Simulation summary

At the DFT-r2SCAN level, the (11-1) surface of Rb2GeS3 in C2/m shows a specific surface energy of 0.16 J m⁻².

According to DFT-r2SCAN, the (107) surface of Ag4Zn3 in I4/mmm has a specific surface energy of 0.94 J m⁻².

According to DFT-r2SCAN, a (0001) slab of trigonal Cu1 Lu1 Te2 in P3m1 (remark: may be polar) has a specific surface energy of 0.24 J m⁻².

At the r2SCAN+rVV10 level, the (100) surface of Hg2ZnTe2S in Cmc21 shows a specific surface energy of 0.25 J m⁻².

According to r2SCAN+rVV10, a (011) slab of orthorhombic Rh3 Ru5 in Pmm2 has a specific surface energy of 3.35 J m⁻².

According to DFT-r2SCAN, a (211) slab of cubic Nb₃Sn has a specific surface energy of 1.97 J m⁻².

According to DFT-PBEsol, a (100) slab of tetragonal Ga5 Ni1 in I4/mcm (non-spin-polarized) has a specific surface energy of 0.96 J m⁻².

According to DFT-r2SCAN, a (112̄0) slab of rhombohedral C3 N6 Y2 in R3̄c has a specific surface energy of 0.68 J m⁻².

At the r2SCAN+rVV10 level, a (100) slab of monoclinic Ge1 Na1 O5 Sb1 in C2/c shows a specific surface energy of 1.32 J m⁻².

At the DFT-r2SCAN level, a (211) slab of tetragonal Nb2 Ni1 Si2 in P4/mbm (non-spin-polarized) shows a specific surface energy of 1.95 J m⁻².

According to DFT-r2SCAN, a (110) slab of orthorhombic Cd3 O7 Ti2 in Cmc2₁ has a specific surface energy of 0.86 J m⁻².

According to r2SCAN+rVV10, a (0001) slab of trigonal Mg2 P2 Zn1 in P3m1 has a specific surface energy of 0.84 J m⁻².